{"formula": "LaYMgO4", "sg": "Pnma", "xc": "r²SCAN", "formation energy [eV/atom]": -3.39}
{"formula": "Fe7Rh4Ga", "sg": "P-3m1", "xc": "r²SCAN", "formation energy [eV/atom]": -0.29}
{"formula": "YIn3O6", "sg": "#11", "xc": "r²SCAN", "formation energy [eV/atom]": -2.31}
{"formula": "Ba3Y2P4", "sg": "C2/c", "xc": "r²SCAN", "formation energy [eV/atom]": -1.40}
{"formula": "Sr3VO5", "sg": "#12", "xc": "r²SCAN+U", "formation energy [eV/atom]": -2.94}
{"formula": "CaNiB", "sg": "#129", "case": "non-spin-polarized", "xc": "r²SCAN", "formation energy [eV/atom]": -0.27}
{"formula": "Zr3CoZn", "sg": "#26", "xc": "r²SCAN", "formation energy [eV/atom]": -0.22}
{"formula": "Zr2Co2In", "sg": "#127", "xc": "r²SCAN", "formation energy [eV/atom]": -0.35}
{"formula": "scandium monosilicide", "sg": "#71", "xc": "r²SCAN", "formation energy [eV/atom]": -0.78}
{"formula": "CuWO3", "sg": "#167", "xc": "r²SCAN", "formation energy [eV/atom]": -1.58}
{"formula": "Pd2Au3", "sg": "P-3m1", "xc": "r²SCAN", "formation energy [eV/atom]": -0.06}
{"formula": "TiMo2N4", "sg": "#8", "xc": "r²SCAN", "formation energy [eV/atom]": -0.98}
{"formula": "MnFe3C", "sg": "#221", "xc": "r²SCAN", "formation energy [eV/atom]": 0.15}
{"formula": "Bi2CoSnO6", "sg": "P21/c", "xc": "r²SCAN+U+rVV10", "formation energy [eV/atom]": -1.50}
{"formula": "Ti2Au5As2", "sg": "#8", "xc": "r²SCAN+rVV10", "formation energy [eV/atom]": -0.43}
{"formula": "La5As4H", "sg": "#87", "xc": "r²SCAN", "formation energy [eV/atom]": -1.52}
{"formula": "hafnium dioxide", "sg": "#162", "xc": "r²SCAN", "formation energy [eV/atom]": -3.66, "experiment": "HfO2 (phase not stated): formation enthalpy -271.5 kcal/mol (298 K)"}
{"formula": "Zr3N", "sg": "#65", "xc": "r²SCAN", "formation energy [eV/atom]": -1.04}
{"formula": "Cr2Co4P3", "sg": "#62", "xc": "r²SCAN", "formation energy [eV/atom]": -0.52}
{"formula": "Ni3Pd4Zn", "sg": "#123", "xc": "r²SCAN", "formation energy [eV/atom]": -0.11}
{"formula": "LiNiSiO4", "sg": "#62", "xc": "r²SCAN+U", "formation energy [eV/atom]": -2.14}
{"formula": "GdNbSiN4", "sg": "#9", "xc": "r²SCAN+rVV10", "formation energy [eV/atom]": -1.41}
{"formula": "YTi4N5", "sg": "#1", "xc": "r²SCAN", "formation energy [eV/atom]": -1.87}
{"formula": "Nb3N5", "sg": "Cmcm", "xc": "r²SCANh", "formation energy [eV/atom]": -1.09}